Calculated properties

Crystal & System & Theory & Remark & Initial-state Ga 1s binding energy relative to the average for gallium in the defect-free film [eV] & Defect-induced initial-state shift in the Ga 1s binding energy of the same atom [eV] \\
\hline
non-crystalline InGaZnO4 formed by cooling at 270 kelvin per picosecond & Ga atom (bonded to 4 O; 3.62 Å from the defect) at an O vacancy holding one H (charge -1; as H on metal; the missing O was bonded to 2 In and 1 Ga; nearest metals Zn at 1.7 Å, In at 2.0 Å, In at 2.5 Å, Zn at 3.0 Å and Ga at 3.5 Å) & DFT-r2SCAN & not checked against measurements; a learned potential made the glass; it may ionize in a larger cell; metals trap two of the electrons, and in HSE06 such forms are almost never as stable as charge +1; without the cell's charged background, about 0.2 eV higher per unit of positive charge; with the core hole its sign may differ & -0.09 & 0.01 \\